First-principles data

| formula | case | theory | remark | result |
|---|---|---|---|---|
| monoclinic Ga2O3 (β phase, C2/m) with a substitutional Al density of 9.5×10²⁰/cm³ (2.5% of the Ga lattice sites) | ordered array of neutral impurities, 6 nearest-neighbor O, pure host's r2SCAN lattice, local symmetry Cs, spin-orbit coupling neglected | HSE06 on r2SCAN geometries | not checked against measurements; another form is close in energy, and other methods may prefer it | ratio of free-carrier concentration in the host bands to dopant concentration 0.00; computed gap between occupied and unoccupied bands of the doped supercell at the sampled k-points 4.161 eV |
| ZnO:Mg (P63mc, [Mg] = 1.2×10²¹ cm⁻³, 2.78% of Zn sites) | neutral dopants on a regular lattice, r2SCAN cell of the dopant-free crystal, SOC off | HSE06 on r2SCAN geometries | not checked against measurements | ratio of free-carrier concentration in the host bands to dopant concentration 0.00; computed band gap of the pristine host 2.514 eV; computed gap between occupied and unoccupied bands of the doped supercell at the sampled k-points 2.575 eV |
| heavily silicon-doped germanium (Fd-3m, 3.12% of sites substituted, 1.4×10²¹ cm⁻³) | periodic charge-neutral doping, pristine r2SCAN lattice constants, SOC not included, using the L-valley conduction band edge | TASK on r2SCAN geometries | not checked against measurements | ratio of free-carrier concentration in the host bands to dopant concentration 0.00 |
| R3m InGaZnO4 with Y substituted for 6.25% of the Ga atoms (7.7×10²⁰ cm⁻³) | non-SOC calculation, crystal with distinct Ga and Zn layers, ordered array of charge-neutral dopants, undoped lattice constants from r2SCAN | TASK on r2SCAN geometries | not checked against measurements | ratio of free-carrier concentration in the host bands to dopant concentration 0.00 |
| 4H polytype of SiC (P6₃mc) with gallium substituted for 2.08% of its carbon atoms (1.0×10²¹ dopants per cm³) | periodic supercell, dopant charge state q = 0, h site next to 4 Si, undoped r2SCAN cell parameters, site point group 3m, SOC not included | LAK on r2SCAN geometries | not checked against measurements; another form is close in energy, and other methods may prefer it; one dopant per cell can't show mixed charge states | ratio of free-carrier concentration in the host bands to dopant concentration 0.00 |
| In2O3:Al (Ia-3, 6.25% of In sites, [Al] = 1.9×10²¹ cm⁻³) | periodically repeated neutral dopants, site with 6 O neighbors and point symmetry -3, r2SCAN lattice constants of the pristine host, no SOC | HSE06 on r2SCAN geometries | not checked against measurements; another form is close in energy, and other methods may prefer it | ratio of free-carrier concentration in the host bands to dopant concentration 0.00; computed gap between occupied and unoccupied bands of the doped supercell at the sampled k-points 2.541 eV |
| GaAs (F-43m) with N on 1.56% of the As sites (3.4×10²⁰ cm⁻³) | periodic array of neutral dopants, at the undoped r2SCAN lattice, no spin-orbit coupling | TASK on r2SCAN geometries | not checked against measurements | ratio of free-carrier concentration in the host bands to dopant concentration 0.00 |
| InGaZnO4 (space group R3m) doped with 1.4×10²¹ cm⁻³ Se on 2.78% of the O sites | crystal with Ga and Zn in separate layers, periodic array of neutral dopants, site beside 1 Ga and 3 Zn, at the undoped r2SCAN lattice, site symmetry m, no spin-orbit coupling | r²SCAN | not checked against measurements; another form is close in energy, and other methods may prefer it | ratio of free-carrier concentration in the host bands to dopant concentration 0.00 |
| 3C-SiC (F-43m) with Sn on 0.926% of the C sites (4.5×10²⁰ cm⁻³) | periodic array of neutral dopants, at the undoped r2SCAN lattice, no spin-orbit coupling | TASK on r2SCAN geometries | not checked against measurements | ratio of free-carrier concentration in the host bands to dopant concentration 0.00 |
| bulk InAs (F-43m) in which Al substitutes for 6.25% of the In (N_Al = 1.1×10²¹ cm⁻³) | periodic impurity array (q = 0), undoped r2SCAN+rVV10 latt. params., w/o SOC | LAK on r2SCAN geometries | not checked against measurements | ratio of free-carrier concentration in the host bands to dopant concentration 0.00 |
| R3m InGaZnO4 with Al substituted for 4% of the Ga atoms (4.9×10²⁰ cm⁻³) | non-SOC calculation, crystal with distinct Ga and Zn layers, ordered array of charge-neutral dopants, undoped lattice constants from r2SCAN | r²SCAN | not checked against measurements | ratio of free-carrier concentration in the host bands to dopant concentration 0.00 |
| 4H polytype of SiC (P6₃mc) with antimony substituted for 6.25% of its carbon atoms (3.0×10²¹ dopants per cm³) | periodic supercell, dopant charge state q = 0, h site next to 4 Si, undoped r2SCAN cell parameters, site point group 3m, SOC not included | LAK on r2SCAN geometries | not checked against measurements; another form is close in energy, and other methods may prefer it; one dopant per cell can't show mixed charge states | ratio of free-carrier concentration in the host bands to dopant concentration 0.00 |
| β-Ga2O3 (C2/m) with W on 8.33% of the Ga sites (3.2×10²¹ cm⁻³) | periodic array of neutral dopants, site beside 6 O, at the undoped r2SCAN lattice, site symmetry m, no spin-orbit coupling | LAK on r2SCAN geometries | not checked against measurements; one dopant per cell can't show mixed charge states | ratio of free-carrier concentration in the host bands to dopant concentration 0.00 |
| heavily N-doped Si3Ge (P-4m2) with 2.08% substitution on the Si sublattice (7.5×10²⁰ cm⁻³) | ordered alloy, periodic array of neutral dopants, site beside 4 Si, at the undoped r2SCAN lattice, site symmetry m, no spin-orbit coupling | LAK on r2SCAN geometries | not checked against measurements; one dopant per cell can't show mixed charge states | ratio of free-carrier concentration in the host bands to dopant concentration 0.00 |
| SiGe (F-43m) with Sn on 3.12% of the Ge sites (7.3×10²⁰ cm⁻³) | ordered alloy, periodic array of neutral dopants, at the undoped r2SCAN lattice, no spin-orbit coupling | HSE06 on r2SCAN geometries | not checked against measurements | ratio of free-carrier concentration in the host bands to dopant concentration 0.00; computed band gap of the pristine host 1.091 eV; computed gap between occupied and unoccupied bands of the doped supercell at the sampled k-points 1.067 eV |
| F-43m 3C-SiC with Ge impurities filling 3.12% of the Si sites (N_Ge = 1.5×10²¹ cm⁻³) | neutral dopants on a regular lattice, r2SCAN cell of the dopant-free crystal, SOC off | r²SCAN | not checked against measurements | ratio of free-carrier concentration in the host bands to dopant concentration 0.00 |
| bulk SiGe (F-43m) in which C substitutes for 6.25% of the Si (N_C = 1.5×10²¹ cm⁻³) | long-range-ordered alloy, regularly spaced neutral dopants, constrained to the pristine r2SCAN cell, no SO coupling | r²SCAN | not checked against measurements | ratio of free-carrier concentration in the host bands to dopant concentration 0.00 |
| tetragonal SnO2 (P42/mnm) with 4.17% of the Sn atoms replaced by Si (1.1×10²¹ cm⁻³) | neutral dopants on a regular lattice, r2SCAN cell of the dopant-free crystal, SOC off | LAK on r2SCAN geometries | not checked against measurements | ratio of free-carrier concentration in the host bands to dopant concentration 0.00 |
| SiGe (F-43m) with Pb replacing 3.12% of the Ge atoms (7.3×10²⁰ cm⁻³) | ordered alloy, periodic array of neutral dopants, at the undoped r2SCAN lattice, no spin-orbit coupling | LAK on r2SCAN geometries | not checked against measurements | ratio of free-carrier concentration in the host bands to dopant concentration 0.00 |
| 4H polytype of SiC (P6₃mc) with germanium substituted for 2.78% of its silicon atoms (1.3×10²¹ dopants per cm³) | periodic supercell, dopant charge state q = 0, h site next to 4 C, undoped r2SCAN cell parameters, site point group 3m, SOC not included | HSE06 on r2SCAN geometries | not checked against measurements; another form is close in energy, and other methods may prefer it | ratio of free-carrier concentration in the host bands to dopant concentration 0.00; computed gap between occupied and unoccupied bands of the doped supercell at the sampled k-points 3.144 eV |
| silicon-doped germanium (Fd-3m) with a substitutional dopant concentration of 6.8×10²⁰ cm⁻³ (1.56 at.%) | periodic charge-neutral doping, pristine r2SCAN lattice constants, SOC not included, using the L-valley conduction band edge | TASK on r2SCAN geometries | not checked against measurements | ratio of free-carrier concentration in the host bands to dopant concentration 0.00 |
| Si3Ge (P-4m2) with C on 4.17% of the Si sites (1.5×10²¹ cm⁻³) | ordered alloy, periodic array of neutral dopants, site beside 4 Si, at the undoped r2SCAN lattice, site symmetry -42m, no spin-orbit coupling | r²SCAN | not checked against measurements; another form is close in energy, and other methods may prefer it | ratio of free-carrier concentration in the host bands to dopant concentration 0.00 |
| In2O3:Lu (Ia-3, 6.25% of In sites, [Lu] = 1.9×10²¹ cm⁻³) | periodically repeated neutral dopants, site with 6 O neighbors and point symmetry 2, r2SCAN lattice constants of the pristine host, no SOC | HSE06 on r2SCAN geometries | not checked against measurements; another form is close in energy, and other methods may prefer it | ratio of free-carrier concentration in the host bands to dopant concentration 0.00; computed gap between occupied and unoccupied bands of the doped supercell at the sampled k-points 2.752 eV |
| F-43m 3C-SiC with Ge impurities filling 3.7% of the C sites (N_Ge = 1.8×10²¹ cm⁻³) | neutral dopants on a regular lattice, r2SCAN cell of the dopant-free crystal, SOC off | TASK on r2SCAN geometries | not checked against measurements | ratio of free-carrier concentration in the host bands to dopant concentration 0.00 |
| 2H-MoTe2 (P63/mmc) with Re on 4.17% of the Mo sites (5.4×10²⁰ cm⁻³) | bulk layered crystal, periodic array of neutral dopants, at the undoped r2SCAN+rVV10 lattice, site symmetry mm2, no spin-orbit coupling | TASK on r2SCAN+rVV10 geometries | not checked against measurements; another form is close in energy, and other methods may prefer it; one dopant per cell can't show mixed charge states | ratio of free-carrier concentration in the host bands to dopant concentration 0.00 |
| Si3Ge (P-4m2) with C on 0.694% of the Si sites (2.5×10²⁰ cm⁻³) | ordered alloy, periodic array of neutral dopants, site beside 4 Si, at the undoped r2SCAN lattice, site symmetry -42m, no spin-orbit coupling | r²SCAN | not checked against measurements; another form is close in energy, and other methods may prefer it | ratio of free-carrier concentration in the host bands to dopant concentration 0.00 |
| SiGe:Sn (F-43m, N_Sn = 7.3×10²⁰ cm⁻³, 3.12% of Si sites) | long-range-ordered alloy, regularly spaced neutral dopants, constrained to the pristine r2SCAN cell, no SO coupling | LAK on r2SCAN geometries | not checked against measurements | ratio of free-carrier concentration in the host bands to dopant concentration 0.00 |
| InGaZnO4 (space group R3m) doped with 3.1×10²¹ cm⁻³ Sb on 25% of the In sites | non-SOC calculation, crystal with distinct Ga and Zn layers, ordered array of charge-neutral dopants, undoped lattice constants from r2SCAN | LAK on r2SCAN geometries | not checked against measurements; one dopant per cell can't show mixed charge states | ratio of free-carrier concentration in the host bands to dopant concentration 0.00 |
| P-4m2 Si3Ge doped with 1.5×10²¹ cm⁻³ Sn (12.5% of the Ge sites) | long-range-ordered alloy, regularly spaced neutral dopants, constrained to the pristine r2SCAN cell, no SO coupling | HSE06 on r2SCAN geometries | not checked against measurements | ratio of free-carrier concentration in the host bands to dopant concentration 0.00; computed band gap of the pristine host 0.905 eV; computed gap between occupied and unoccupied bands of the doped supercell at the sampled k-points 0.831 eV |
| heavily N-doped diamond (Fd-3m, doping concentration 2.8 × 10²¹ cm⁻³, 1.56% of C lattice sites) | without spin-orbit coupling, r2SCAN cell size and shape kept as before doping, periodically spaced neutral dopants, local point group 3m | LAK on r2SCAN geometries | not checked against measurements; one dopant per cell can't show mixed charge states | ratio of free-carrier concentration in the host bands to dopant concentration 0.00 |
| 3C-SiC (F-43m) with N on 3.7% of the Si sites (1.8×10²¹ cm⁻³) | periodic array of neutral dopants, at the undoped r2SCAN lattice, site symmetry 3m, no spin-orbit coupling | r²SCAN | not checked against measurements; one dopant per cell can't show mixed charge states | ratio of free-carrier concentration in the host bands to dopant concentration 0.00 |
| Ge (Fd-3m) with N on 3.12% of the Ge sites (1.4×10²¹ cm⁻³) | periodic array of neutral dopants, at the undoped r2SCAN lattice, no spin-orbit coupling, conduction band edge taken at L | TASK on r2SCAN geometries | not checked against measurements; one dopant per cell can't show mixed charge states | ratio of free-carrier concentration in the host bands to dopant concentration 0.00 |